* a-InGaZnO4 obtained at a quenching rate of 270 K ps⁻¹, O atom (bonded to 2 Ga and 1 Zn; 2.84 Å from the defect) at an O vacancy (charge 0; the missing O was bonded to 1 Ga and 2 Zn; nearest metals Ga at 1.5 Å, Zn at 1.7 Å, Zn at 1.9 Å, Ga at 2.7 Å and Ga at 2.7 Å): LAK on r²SCAN geometries (remark: such values missed their lab check; a learned potential made the glass; includes a lasting rearrangement of the glass) quadrupole coupling C_Q of ¹⁷O 5.04 MHz